Simulation summary

formula, space group, theory, result
Zr2FeCu, P4/mmm, r²SCAN, magnetic moment on the zirconium atom -0.43 μB; magnetic moment on the iron atom 1.92 μB; magnetic moment on the copper atom -0.08 μB
Ca4Ni3CoSi8O24, P2, r2SCAN+U, magnetic moment on the cobalt atom 2.63 μB
CrFe4Ga, Imma, r²SCAN, magnetic moment on the chromium atom -2.49 μB; magnetic moment on the gallium atom -0.07 μB
FePd8Au2, C2/m, r²SCAN, magnetic moment on the iron atom 3.63 μB; magnetic moment on the gold atom 0.04 μB